Calculated properties

According to HISS, the S_{Si}-N_{i} complex in Si (net spin 0 μB at charge +1 and 1 μB at charge 0) (remark: depends on the cell's size; from an extrapolated curve; such barriers missed their lab check, and real ones can be far lower) has a classical capture barrier from the configuration-coordinate curves (electron capture at charge +1) of 0.00 eV.
According to LAK with a full core hole on r2SCAN geometries, an O atom (neighbours Ga at 1.82 Å (which has 4 O), Zn at 1.96 Å (5 O), Zn at 1.98 Å (4 O)) in amorphous-phase InGaZnO4 (defect-free, quenched sample 8, rearranged to a lower form, 1 eV broadening, energy scale calibrated to ZnO's measured peak) (remark: not checked against measurements; a learned potential made the glass) has a peak cross-section of the O K-edge absorption (1st of 4 peaks) of 0.92 Mb, a peak cross-section of the O K-edge absorption (2nd of 4 peaks) of 0.81 Mb, a peak cross-section of the O K-edge absorption (3rd of 4 peaks) of 0.80 Mb and a peak cross-section of the O K-edge absorption (4th of 4 peaks) of 0.46 Mb.
At the transition-state theory on r2SCAN+rVV10 level, the reaction O-H* + MoF6 → O-MoF5* + HF at a full inhibitor layer of acetylacetone (enol) (bound by Hacac → C5H7O2* + H*; 0.7 per nm²) on a-SiO2 (4.1 OH/nm²) (1.45 nm² cell, gas at 10 Pa) (remark: not checked against measurements; one patch of a glass that a learned potential made; the slab has a lower form; with estimated vibrations) shows a log10 of the rate constant of desorption of the gaseous product in s⁻¹ (400 °C) of 12.6 and a log10 of the reaction probability per collision (400 °C) of -3.4.
According to optB88-vdW//r2SCAN+rVV10, the reaction O-H* + Hf(NMe2)4 → O-Hf(NMe2)3* + HNMe2 (Hf(NMe2)4 = tetrakis(dimethylamido)hafnium) at a full inhibitor layer of pyridine (bound by pyridine + H* → C5H6N*; 1.4 per nm²) on a-TiO2 (4.1 OH/nm²) (1.46 nm² cell) (remark: not checked against measurements; includes a rearrangement of the surface; one patch of a glass that a learned potential made; the reference layer relaxed to a lower form) has a reaction energy (from the separated reactants to the adsorbed products) of -2.45 eV and a reaction energy (from the separated reactants to the separated products) of -1.61 eV.
At the rev-vdW-DF2 level, the reaction Ru(dmbd)(CO)3* → Ru(CH3C(CH2)C(CH2)CH2)(CO)3* + H* on Ru(10-15) (dmbd: 2,3-dimethylbutadiene) (remark: this method puts whole depositions too far uphill) shows a reaction energy (each species adsorbed separately) of -0.97 eV.
At the r2SCAN+rVV10 level, a full inhibitor layer of acetic acid (bound by AcOH + OH* → C2H3O2* + H2O) on amorphous MoO3 with 4.1 OH per nm² (a model of molybdenum's native oxide) (1.46 nm² cell, 4.1 molecules per nm²) (remark: this method missed its lab check on layers' densities and losses; one patch of a glass that a learned potential made; the full layer is unfavourable at 200 °C and 100 Pa) shows a mean reaction energy per molecule of 0.13 eV and a reaction energy of putting back the most weakly held molecule of 0.46 eV.
According to transition-state theory on ωB97M-V//r2SCAN+rVV10, dimethylbis(methylcyclopentadienyl)hafnium adsorbed on a full inhibitor layer of acetic acid (bound by AcOH + OH* → C2H3O2* + H2O; 6.7 per nm²) on a-HfO2 (6.7 OH/nm²) (1.19 nm² cell, gas at 10 Pa) (remark: not checked against measurements; one patch of a glass that a learned potential made; with estimated vibrations) has a log10 of the equilibrium fractional coverage by the intact molecule, ignoring reactions (250 °C) of -5.8.
At the DFT-r2SCAN level, an O atom (neighbours In at 2.06 Å (which has 5 O), In at 2.10 Å (4 O), In at 2.13 Å (6 O); 3.39 Å from the defect) at an O vacancy (charge +1; the missing O was bonded to 3 In and 1 Zn; nearest metals Zn at 1.9 Å, In at 2.1 Å, In at 2.4 Å, In at 2.7 Å and Zn at 3.6 Å) in amorphous phase of In-Ga-Zn-O with 1:1:2 cation stoichiometry (remark: a learned potential made the glass; it may ionize in a larger cell; this form is never the stable one in HSE06) shows a net s spin on the atom (in its PAW sphere) of 0.006 electrons and a net p spin on the atom (in its PAW sphere) of 0.053 electrons.